gaseous Fe(CO)4(SMe2)⁺, doublet, cation of: tetracarbonyl(dimethyl sulfide)iron | ωB97X-D3(BJ) | largest angle subtended at Fe by C and S 161 degrees